DFT (r2SCAN) gives Ba6 Cd1 Ni2 O18 W3 in P-3m1 a volumetric mass density of 7.69 g/cm3, a decomposition energy ΔEd (compound minus competing phases) of 5 meV per atom and a crystal binding energy relative to isolated atoms of 5.88 eV per atom.